Computed values

Formula	Symmetry	System	Theory	Remark	Result	experiment
Cu2W2NbTa3	#25	-	PBEsol	-	volume 15.7 Å³ per atom	-
AlSe	#225	-	HSE06	-	density of states within about 0.2 eV of the Fermi level 0.410 states/eV per atom; mean Fermi velocity 8.983 10⁵ m/s	-
Ba3In2O6	I4/mmm	+4.5% shear strain between [110] and [001]	HSE06	without LO-TO splitting	highest zone-center phonon 577 cm⁻¹	-
V3ZrC2N2	#47	-	PET-OMAD-S (machine-learned potential)	-	formation energy -0.95 eV per atom	-
Cd2MgSe3	#36	(001)-plane biaxial strain: +1%	PET-OMAD-S (machine-learned potential)	-	lowest optical phonon at the zone centre (negative if imaginary) 34.24 cm⁻¹	-
TiHfMg2O6	#146	+1.5% [0001] uniaxial strain	PBEsol	without LO-TO splitting	highest zone-center phonon 756 cm⁻¹	-
Ni9FeMn2	#164	-	PBEsol	without LO-TO splitting	highest zone-center phonon 301 cm⁻¹	-
two-layer pseudowollastonite (CaSiO3)	#15	(001) biaxial strain, ε∥ = +2%, ε⊥ = 0	r²SCAN+D4	-	mean electronic relative permittivity 2.681; long-wavelength refractive index (mean over directions) 1.637	unstrained CaSiO3 (α, pseudowollastonite, C2/c): refractive index 1.615
Cs2Sr2AsBi	#99	-	PBEsol	doubtful	mean electronic relative permittivity 6.781; long-wavelength refractive index (mean over directions) 2.604	-
AlGaCdSe3Te	#1	-	HSE06	-	computed smallest direct gap 2.517 eV	-
AuLaGe	#187	-	HSE06	-	computed band gap 0.00 eV	-
15R-SiC	-	-1.6% [11-20] uniaxial strain	Tersoff (force field)	without LO-TO splitting	highest zone-center phonon 1000 cm⁻¹	unstrained SiC (15R, R3m): highest zone-centre phonon 965 cm⁻¹ (Raman)
Cu2BaGeS3Se	#1	-	r2SCAN	-	volume 23.0 Å³ per atom	-
AuLa2Sb	#123	-	PBEsol	-	density 8.991 g/cm³; mean distance to the nearest neighbour 3.299 Å; lattice constant a 5.254 Å; lattice constant c 3.991 Å; mean distance from the La site to its 8 nearest neighbours 3.299 Å	-
CuRh2Nb	#225	-	HISS+SOC	-	computed band gap 0.00 eV	-
ZrSrN2	#129	-	PBEsol	-	volume 16.7 Å³ per atom	-